Simulation summary

PBE+D3 run on MgPbO2, nanosheet, -1.5% biaxial strain in its plane finished: strain energy per atom = 4.891 meV atom⁻¹, average in-plane stress (tensile positive) = -1.366 N/m
LDA run on InCu3O2 (#3), +3.6% biaxial strain in the (001) plane, other dimensions held finished: strain energy per atom = 16.08 meV atom⁻¹, mean biaxial stress (tension positive) = 4.516 GPa
EAM (force field) run on Ni2Cu3 (#12), -3% uniaxial strain along [100] finished: strain energy per atom = 8.104 meV atom⁻¹, applied uniaxial stress (σ > 0 for tension) = -7.638 GPa
rigid-ion Morse (force field) run on BaSrZr2O6 (#225), +1.6% biaxial strain in the (111) plane finished: strain energy per atom = 6.727 meV atom⁻¹, mean biaxial stress (tension positive) = 4.553 GPa
GFN1-xTB (tight binding) run on Ga3AlP4 (#38), +1.5% biaxial strain in the (001) plane finished: strain energy per atom = 3.146 meV atom⁻¹, mean biaxial stress (tension positive) = 1.502 GPa
PBEsol run on 4H-SiC, +1% uniaxial strain along [0001], other dimensions held finished: strain energy per atom = 1.636 meV atom⁻¹, applied uniaxial stress (σ > 0 for tension) = 5.349 GPa
PET-OMAD-S (machine-learned potential) run on Cd3HgTe4 (Cm), -1% biaxial strain in the (010) plane finished: strain energy per atom = 1.186 meV atom⁻¹, mean biaxial stress (tension positive) = -0.552 GPa
PET-MAD-S 1.6 (machine-learned potential) run on Pt6GeSi2 (P31m), +2.25% biaxial strain in the (0001) plane, other dimensions held finished: strain energy per atom = 14.66 meV atom⁻¹, mean biaxial stress (tension positive) = 6.290 GPa
PET-MAD-S 1.6 (machine-learned potential) run on Ga4AsP3 (#215), +2.4% uniaxial strain along [110], other dimensions held finished: strain energy per atom = 5.207 meV atom⁻¹, applied uniaxial stress (σ > 0 for tension) = 3.267 GPa
MACE-MPA-0 (machine-learned potential) run on Co2NiSn2S2 (#12), -2.25% biaxial strain in the (001) plane, other dimensions held finished: strain energy per atom = 13.01 meV atom⁻¹, mean biaxial stress (tension positive) = -6.331 GPa
MACE-MPA-0 (machine-learned potential) run on IrMoO5 (Amm2), -2.4% biaxial strain in the (001) plane finished: strain energy per atom = 21.24 meV atom⁻¹, mean biaxial stress (tension positive) = -10.86 GPa
PET-MAD-S 1.6 (machine-learned potential) run on CoB (Pnma), +1.6% biaxial strain in the (001) plane finished: strain energy per atom = 5.828 meV atom⁻¹, mean biaxial stress (tension positive) = 7.577 GPa
PET-OMat-S (machine-learned potential) run on YLu2ScO6 (R3), -1% biaxial strain in the (11-20) plane finished: strain energy per atom = 2.029 meV atom⁻¹, mean biaxial stress (tension positive) = -2.326 GPa
PBE run on SnGeSi6 (#111), +2.25% uniaxial strain along [110], other dimensions held finished: strain energy per atom = 5.140 meV atom⁻¹, applied uniaxial stress (σ > 0 for tension) = 3.242 GPa
PBE run on In2PAs (#122), +1.5% uniaxial strain along [001], other dimensions held finished: strain energy per atom = 1.308 meV atom⁻¹, applied uniaxial stress (σ > 0 for tension) = 1.152 GPa
Tersoff (force field) run on Ge3Si13 (#8), +0.8% biaxial strain in the (001) plane finished: strain energy per atom = 1.384 meV atom⁻¹, mean biaxial stress (tension positive) = 1.336 GPa
EAM (force field) run on awaruite (Ni3Fe), +3% biaxial strain in the (001) plane, other dimensions held finished: strain energy per atom = 29.95 meV atom⁻¹, mean biaxial stress (tension positive) = 13.19 GPa
Tersoff (force field) run on Ge15Si (#156), +1.2% biaxial strain in the (0001) plane finished: strain energy per atom = 3.556 meV atom⁻¹, mean biaxial stress (tension positive) = 2.109 GPa
PET-MAD-S 1.6 (machine-learned potential) run on ScGaAl2N4 (#156), +0.75% biaxial strain in the (0001) plane finished: strain energy per atom = 1.478 meV atom⁻¹, mean biaxial stress (tension positive) = 2.685 GPa
r2SCAN run on zinc-blende MnN, -2% biaxial strain in the (110) plane finished: strain energy per atom = 6.239 meV atom⁻¹, mean biaxial stress (tension positive) = -5.271 GPa
r2SCAN run on LaYO3 (#156), -1.5% biaxial strain in the (10-10) plane finished: strain energy per atom = 2.328 meV atom⁻¹, mean biaxial stress (tension positive) = -1.580 GPa
GFN1-xTB (tight binding) run on NbRu3O8 (#65), -1.5% uniaxial strain along [100] (remark: doubtful: it relaxed to a cell whose proportions differ from the given one's by over 8%) finished: strain energy per atom = 1.450 meV atom⁻¹, applied uniaxial stress (σ > 0 for tension) = -3.834 GPa
PBEsol run on Rb2Pd3Se4 (Fddd), -0.75% biaxial strain in the (001) plane finished: strain energy per atom = 0.579 meV atom⁻¹, mean biaxial stress (tension positive) = -0.451 GPa
PET-OMat-S (machine-learned potential) run on Hf2Au (#139), +3% biaxial strain in the (001) plane finished: strain energy per atom = 12.88 meV atom⁻¹, mean biaxial stress (tension positive) = 3.187 GPa